Computed values

baddeleyite-type HfO$_{2}$, arsenic replacing oxygen (AsO), O site with CN = 3, charge q = +5, As off-site after optimization, akin to a close interstitial–vacancy pair, carrier scattering excluded, defect conc. 1E20/cm³, directional avg. / r2SCAN + T-matrix and Boltzmann transport (remark: this method missed its lab check on dopants that give free carriers; the defect's scattering is probably a little low; the host's anharmonic force constants fit less well than usual) / lattice thermal conductivity at 200 K: 11.3 W/(m K) / lattice thermal conductivity at 400 K: 6.81 W/(m K) / lattice thermal conductivity at 600 K: 5.07 W/(m K)
ZnSe, germanium replacing zinc (GeZn), with 1 × 10²⁰ cm⁻³ of charge-neutral defects / PBEsol (partly with r2SCAN force constants) + T-matrix and Boltzmann transport (remark: the same calculation in r2SCAN missed its lab check; from a small supercell, whose images affect the defect strongly) / lattice thermal conductivity at 200 K: 13.8 W/(m K) / lattice thermal conductivity at 400 K: 7.61 W/(m K) / lattice thermal conductivity at 600 K: 5.14 W/(m K)
4H-SiC [P6$_{3}$mc], nitrogen interstitial defect (N$_{\mathrm{i}}$), 4H polytype, -1 charge state, defect concentration 1×10²⁰ cm⁻³, free-carrier scattering neglected, directionally averaged / HSE06 (partly with r2SCAN force constants) + T-matrix and Boltzmann transport (remark: the same calculation in r2SCAN missed its lab check on dopants that give free carriers; the defect's scattering is probably a little low; from a small supercell, whose images affect the defect strongly) / lattice thermal conductivity at 200 K: 271 W/(m K) / lattice thermal conductivity at 400 K: 138 W/(m K) / lattice thermal conductivity at 600 K: 97.3 W/(m K)
zinc-blende BP [F$\bar{4}$3m], lanthanum replacing boron (LaB), q = +1, spin 1/2, with off-center relaxation of La, defects at 1×10²⁶ m⁻³, phonon-electron scattering omitted / PBEsol (partly with r2SCAN force constants) + T-matrix and Boltzmann transport (remark: the same calculation in r2SCAN missed its lab check on dopants that give free carriers; leaves out scattering by the defect's spin or reorientation; rough, as its electronic state depends on the k-points; sensitive to a small gap between the defect's levels) / lattice thermal conductivity at 200 K: 118 W/(m K) / lattice thermal conductivity at 400 K: 77.1 W/(m K) / lattice thermal conductivity at 600 K: 62.1 W/(m K)
wurtzite AlN [P63mc], Ru on Al's site, charge -2, 3 unpaired electrons, no free-carrier scattering, 1e20 defects/cm³, averaged over directions / PBEsol (partly with r2SCAN force constants) + T-matrix and Boltzmann transport (remark: the same calculation in r2SCAN missed its lab check on dopants that give free carriers; the defect's scattering is probably a little low; leaves out scattering by the defect's spin or reorientation) / lattice thermal conductivity at 200 K: 127 W/(m K) / lattice thermal conductivity at 400 K: 80.5 W/(m K) / lattice thermal conductivity at 600 K: 60.9 W/(m K)
GaN, manganese replacing gallium (MnGa), defect conc. 1E20/cm3, q = +2, 2 unpaired e⁻, directional avg., excl. free-carrier scattering / r2SCAN + T-matrix and Boltzmann transport (remark: this method missed its lab check on dopants that give free carriers; the defect's scattering is probably a little low; leaves out scattering by the defect's spin or reorientation; the change in the bonds probably reaches beyond the atoms calculated) / lattice thermal conductivity at 200 K: 256 W/(m K) / lattice thermal conductivity at 400 K: 115 W/(m K) / lattice thermal conductivity at 600 K: 77.3 W/(m K)
rutile SnO2 [P42/mnm], interstitial Ni, charge +2, 2 unpaired electrons, no free-carrier scattering, 1e20 defects/cm³, averaged over directions / HSE06 (partly with r2SCAN force constants) + T-matrix and Boltzmann transport (remark: the same calculation in r2SCAN missed its lab check on dopants that give free carriers; the defect's scattering is probably a little low; leaves out scattering by the defect's spin or reorientation) / lattice thermal conductivity at 200 K: 48.5 W/(m K) / lattice thermal conductivity at 400 K: 25.4 W/(m K) / lattice thermal conductivity at 600 K: 17.4 W/(m K)
β-Si3N4 [P63/m], Rh on Si's site, charge +1, no free-carrier scattering, 1e20 defects/cm³, averaged over directions / PBEsol (partly with r2SCAN force constants) + T-matrix and Boltzmann transport (remark: the same calculation in r2SCAN missed its lab check on dopants that give free carriers; the defect's scattering is probably a little low; may not be converged in the phonon mesh; this method makes the pure crystal's conductivity far too high) / lattice thermal conductivity at 200 K: 67.3 W/(m K) / lattice thermal conductivity at 400 K: 43.3 W/(m K) / lattice thermal conductivity at 600 K: 32.7 W/(m K)
zinc-blende InP [F-43m], K on In's site, charge -2, K relaxed off the site, no free-carrier scattering, 1e20 defects/cm³ / PBEsol (partly with r2SCAN force constants) + T-matrix and Boltzmann transport (remark: the same calculation in r2SCAN missed its lab check on dopants that give free carriers; the defect's scattering is probably a little low) / lattice thermal conductivity at 200 K: 17.5 W/(m K) / lattice thermal conductivity at 400 K: 10.5 W/(m K) / lattice thermal conductivity at 600 K: 7.59 W/(m K)
corundum-type Ga$_{2}$O$_{3}$, zinc replacing gallium (ZnGa), defect conc. 1E20/cm3, q = +1, 2 unpaired e⁻, directional avg., excl. free-carrier scattering / HSE06 (partly with r2SCAN force constants) + T-matrix and Boltzmann transport (remark: the same calculation in r2SCAN missed its lab check on dopants that give free carriers; the defect's scattering is probably a little low; leaves out scattering by the defect's spin or reorientation; the change in the bonds probably reaches beyond the atoms calculated) / lattice thermal conductivity at 200 K: 19.3 W/(m K) / lattice thermal conductivity at 400 K: 9.45 W/(m K) / lattice thermal conductivity at 600 K: 6.45 W/(m K)
bixbyite In2O3 [Ia-3], Mo on In's site, C2-symmetric In site, charge +2, 1 unpaired electron, no free-carrier scattering, 1e20 defects/cm³ / PBEsol (partly with r2SCAN force constants) + T-matrix and Boltzmann transport (remark: the same calculation in r2SCAN missed its lab check on dopants that give free carriers; the defect's scattering is probably a little low; leaves out scattering by the defect's spin or reorientation; the force constants are rough; sensitive to a small gap between the defect's levels) / lattice thermal conductivity at 200 K: 18.1 W/(m K) / lattice thermal conductivity at 400 K: 8.39 W/(m K) / lattice thermal conductivity at 600 K: 5.72 W/(m K)
wurtzite BeO [P6$_{3}$mc], phosphorus replacing beryllium (PBe), defect charge +1, conc. 1E20 cm-3, w/o free-carrier scattering, directional avg. / PBEsol (partly with r2SCAN force constants) + T-matrix and Boltzmann transport (remark: the same calculation in r2SCAN missed its lab check on dopants that give free carriers; the defect's scattering is probably a little low; from a small supercell, whose images affect the defect strongly; rough, as an atom is too loosely held to be harmonic) / lattice thermal conductivity at 200 K: 127 W/(m K) / lattice thermal conductivity at 400 K: 106 W/(m K) / lattice thermal conductivity at 600 K: 82.3 W/(m K)
zinc-blende Ge$_{0.5}$Si$_{0.5}$ [F$\bar{4}$3m], gold replacing silicon (AuSi), modeled as ordered, q = +1 defects at 1E20/cm³, no phonon scattering by electrons or holes / HSE06 (partly with r2SCAN force constants) + T-matrix and Boltzmann transport (remark: the same calculation in r2SCAN missed its lab check on dopants that give free carriers; rough, as its electronic state depends on the k-points; the real, disordered material conducts heat much less well; rough, as an atom is too loosely held to be harmonic; the force constants are rough) / lattice thermal conductivity at 200 K: 18.5 W/(m K) / lattice thermal conductivity at 400 K: 15.8 W/(m K) / lattice thermal conductivity at 600 K: 13.7 W/(m K)
ZnInGaO$_{4}$ [R3m], manganese replacing zinc (MnZn), modeled as ordered, 1 x 10^20 defects per cm^3 of charge +3 and 2 unpaired spins, ignoring phonon scattering by free carriers, mean over all directions / PBEsol (partly with r2SCAN force constants) + T-matrix and Boltzmann transport (remark: the same calculation in r2SCAN missed its lab check on dopants that give free carriers; the defect's scattering is probably a little low; leaves out scattering by the defect's spin or reorientation; the real, disordered material conducts heat much less well) / lattice thermal conductivity at 200 K: 24.5 W/(m K) / lattice thermal conductivity at 400 K: 12.0 W/(m K) / lattice thermal conductivity at 600 K: 8.18 W/(m K)
GaSb, copper interstitial defect (Cu$_{\mathrm{i}}$), 1×10²⁰ cm⁻³ of defects in the +1 charge state, neglecting phonon-carrier scattering / r2SCAN + T-matrix and Boltzmann transport (remark: this method missed its lab check on dopants that give free carriers; the defect's scattering is probably a little low) / lattice thermal conductivity at 200 K: 32.8 W/(m K) / lattice thermal conductivity at 400 K: 18.2 W/(m K) / lattice thermal conductivity at 600 K: 12.2 W/(m K)